We ran DD-RSH-CAM on Ge incorporated on the In sublattice in ordered In0.25Al0.75As (space group P-43m) (an ordered alloy) and found that its d_min(Ge–As), q = 0 is 2.53 Å, its germanium displacement from the lattice site in the 0 charge state is 0.00 Å, its d_min(Ge–As), q = -1 is 2.49 Å and its germanium displacement from the lattice site in the -1 charge state is 1.42 Å.